DFT results

We ran r2SCAN, for the best-conducting or the mean polarisation on rhombohedral Ho2SBr2 (R-3m, No. 166) and found that its energy of the lowest plasmon for the best-conducting or the mean polarisation is 2.43 eV.

When tetragonal Ba8ZrNb19O36 (P4/mmm, No. 123) is calculated with r2SCAN, for the best-conducting or the mean polarisation (remark: above a zero of ε1 at 0.89 eV that is too damped to count), the energy of the lowest plasmon for the best-conducting or the mean polarisation is 13.35 eV.

We ran r2SCAN+rVV10, for the best-conducting or the mean polarisation on trigonal Ti8Al4CN3 (P-3m1, No. 164) (remark: above a zero of ε1 at 0.95 eV that is too damped to count) and found that its energy of the lowest plasmon for the best-conducting or the mean polarisation is 16.14 eV.

When orthorhombic Tb2GeSi (Amm2, No. 38) is calculated with r2SCAN, for the best-conducting or the mean polarisation (remark: above a zero of ε1 at 1.45 eV that is too damped to count), the energy of the lowest plasmon for the best-conducting or the mean polarisation is 15.11 eV.